First-principles data

Compound & Symmetry & System & Method & Result \\
\hline
ScS2 & P-1 & - & DFT (r2SCAN) & shear modulus 34 GPa; Young's modulus 87 GPa \\
tetragonal ZnSi₇P₂ & I4̄m2 & neutral vacant Zn site (VZn), Zn-rich & DFT (r2SCAN) & defect formation energy 2.72 eV \\